Simulation summary

Within r2SCAN, rubidium gold sulfide (RbAuS2) (P4/mbm) is found to have a mean electron effective mass of 0.66 electron masses.
Pd substituting for Cu (site 2 of 2) in BaSr3Cu2 (C2/m) (1 in 12) was studied in r2SCAN, where its lattice constant a equals 19.27 Å, its lattice constant b equals 4.402 Å, its lattice constant c equals 14.04 Å, its mean distance from the doped site to its 2 nearest neighbours equals 2.608 Å and its change in volume per atom equals -0.387 %.
Zr2TiPtS8 (P2/m) was studied in GFN1-xTB (tight binding) (remark: doubtful: the gap is so narrow that the bands may be inverted), where its hole mass (harmonic mean over directions) equals 1.436 m_e.
Within r2SCAN, the (010) Sc6SiSe3S2 surface (C2/m) (thickness t = 5.6 Å) is found to have a mean distance to the nearest neighbour of 2.604 Å, a distance between the film's outermost nuclei of 4.053 Å and a shortest distance between two atoms of 2.510 Å.
Pd-site Ag (Ag_Pd) in scandium palladium aluminum silicide (Sc3Pd2Al3Si) (P31m) (1 out of 12) was studied in OFR2, where its density of states within about 0.4 eV of the Fermi level equals 0.479 states/eV per atom.
Ga-site Re (Re_Ga) in chalcopyrite AgGaTe2 (1 out of 8) was studied in LDA (remark: doubtful), where its calculated widest gap near the Fermi level equals 0.256 eV. When undoped AgGaTe2 (chalcopyrite, I-42d) is measured, the band gap is 1.32 eV (direct).
calcium palladium gallium silicide (CaPdGa2Si) (C2) was studied in HISS, where its density of states within about 0.4 eV of the Fermi level equals 0.228 states/eV per atom.
Within PBEsol, BaSrMg4Ti4O14 (Cm) (remark: doubtful) is found to have a hole mass (harmonic mean over directions) of 1.797 m_e.
Within r2SCAN, Sr2Zn3InAl4 intermetallic (P-4m2) is found to have a density of states within about 0.4 eV of the Fermi level of 0.304 states/eV per atom.
Within HSE06+D3(BJ), Te-site Se (Se_Te) (site 1 of 4) in zirconium tantalum niobium telluride (Zr2TaNbTe8) (P-3m1) (1 out of 24) is found to have a density of states within about 0.4 eV of the Fermi level of 0.394 states/eV per atom.
F substituting for O in CaCuO2 (P4/mmm) (1 in 16) was studied in LDA (remark: doubtful: it includes the strain energy of another functional's geometry), where its substitution energy equals -1.22 eV.
Within LDA, As-site Sn (Sn_As) in a sheet of MnAsS4 (1 out of 6) is found to have a density of states within about 0.4 eV of the Fermi level of 0.230 states/eV per atom, a spin polarisation near the Fermi level of -23.05 %, a net spin moment of the cell of 13.44 μB and a largest spin moment on one atom of 2.865 μB.
titanium niobium carbide (TiNb2C) (P63/mmc) was studied in HSE06, where its calculated band gap equals 0.00 eV.
Within r2SCAN, the (110) surface plane of Zn3In intermetallic (Cmcm) (thickness t = 9.7 Å) (remark: doubtful) is found to have a density of states within about 0.2 eV of the Fermi level of 0.337 states/eV per atom.
O-site C (C_O) in plattnerite (PbO2) (3.12% C doping) was studied in r2SCAN+rVV10, where its calculated gap between filled and empty levels equals 0.000 eV.
Within MACE-MPA-0 (machine-learned potential), PdCu4Zn5 intermetallic (P4/mmm) (remark: without LO-TO splitting) is found to have a highest zone-center phonon frequency of 185 cm⁻¹.